| Compound | Symmetry | Functional | Bulk elastic modulus [GPa] |
|---|---|---|---|
| SnNiCu | No. 189 | MACE-MPA-0 (machine-learned potential) | 115 |
| CdU | No. 123 | PET-OMat-S (machine-learned potential) | 69 |